{"compound": "ZrAuIn", "space_group": "F-43m, no. 216", "method": "r2SCAN, for one domain at 0 K", "absolute c-axis piezoelectric strain coefficient d33 [pC/N]": 0.0}
{"compound": "gugiaite (Ca2BeSi2O7)", "method": "r2SCAN, for one domain at 0 K", "absolute c-axis piezoelectric strain coefficient d33 [pC/N]": 0.0}
{"compound": "ZrPdSn", "space_group": "F-43m", "method": "r2SCAN, for one domain at 0 K", "absolute c-axis piezoelectric strain coefficient d33 [pC/N]": 0.0}